Crystal	Space group	Functional	Atomic volume [Å3/atom]
Zr7Sn16TcO48	P-31m	r2SCAN	12.1
NbMo3B4	Cm, monoclinic	r2SCAN	10.6
Lu3HfV4O12	P21/m, monoclinic	r2SCAN	11.1
Li6ThZr2N6	P-31m, trigonal	r2SCAN	11.1
TlSmMo2O8	Pbcn, orthorhombic	r2SCAN+rVV10	15.8
BiIn31Sn8S32	R3, rhombohedral	HSEsol	26.5
Ti4BN2	Cmcm, orthorhombic	r2SCAN+rVV10	10.9
CaP2O6N2H6	P21/c, monoclinic	r2SCAN+rVV10	9.5
La2Cu3O6	Cmmm, orthorhombic	r2SCAN+U+rVV10	12.7
K2CuAlP2	P-4m2, tetragonal	r2SCAN+rVV10	21.1
BaZn2N2	P-3m1, trigonal	HSE06	14.7
VW4Pb	P4/nmm, tetragonal	r2SCAN	18.0
NaSr3SiS3	P-1	r2SCAN	27.4
Pb2Hf4O11	P-1, triclinic	r2SCAN	13.2
Hf2Zr5N8	R-3m, rhombohedral	r2SCAN	12.1
NaLi2As	Fm-3m, cubic	r2SCAN+rVV10	16.2
Ni8Al15SiO32	Cmm2, orthorhombic	r2SCAN	9.2
MgBeAl2Si2N6	P21	r2SCAN	9.8
Nd3NS3	Pnma	r2SCAN	23.3
Ca3LaFe8As8	P4/mmm, tetragonal	r2SCAN	18.7
K8Hg3CdTe4	Pm-3m, cubic	r2SCAN+rVV10	34.5
Lu7Pt16Cu8Be	P4/mmm, tetragonal	r2SCAN	15.7
NaSrPd6Si	F-43m, cubic	r2SCAN	17.6
MgV10Cu7	C2/m, monoclinic	r2SCAN	13.1
ordered Sn0.1Si0.9	P2/c, monoclinic	r2SCAN+rVV10	21.3
In2Hf3O9	C2, monoclinic	r2SCAN	11.9
ZnMoN2	P63/mmc, hexagonal	r2SCAN	9.8
Ta2AlSi2	P4/mbm, tetragonal	r2SCAN	14.9
Sc6Nb12C17	P-31m, trigonal	r2SCAN	12.0
AsS3	I213, cubic	r2SCAN+rVV10	39.9
Li5Ge2BO8	P1	B3LYP	9.7
Pb3WN4	R3m	HSE06	21.5